CuGaC4PN3 (R3m) by r2SCAN+D3(BJ)-ATM -> ⟨ε∞⟩ 2.887, isotropically averaged refractive index n(λ → ∞) 1.699, double refraction (ne − no) 0.241
Al3TlInSb5 (Imm2) by DFT (PBEsol) (remark: doubtful: the gap is so narrow that the bands may be inverted) -> conduction-band effective mass 0.02 mₑ
In2Ga2SSe3 (Cm) by HSE06+D3 -> unit-cell edge length a 16.86 Å, b 3.826 Å, c-axis length 6.673 Å, mass density 4.967 g/cc, mean NN distance 2.461 Å, conventional-cell β 97.60 degrees
HfNbCN (R3m) by r2SCAN+rVV10 -> calculated band gap Eg 0.00 eV